Calculated properties

Ge2ZnS2Te (space group P-3m1) | HSE06 (remark: doubtful: it includes the strain energy of another functional's geometry) | ΔEf: -0.18 eV/atom